formula, system, functional, remark, net atomic charge on Ar (Bader) [e], max. glass-atom displacement [Å], E_strain (glass) [eV]
amorphous MgSiO3, "one Ar atom, at one cell's lowest site, centred 2.69 Å from the nearest atom of the undisturbed glass, closest contact Ar to O 2.82 Å, at rest", r²SCAN+rVV10, a learned potential made the glass, -0.02, 0.14, 0.05